Calculated properties

| Formula | Space group | Theory | Remark | Mean electron effective mass [electron masses] |
|---|---|---|---|---|
| TiSi4C5 | I-4m2 | PBEsol | doubtful | 1.42 |
| SrCa2O3 | P-3m1 | v2-sregTM | - | 0.54 |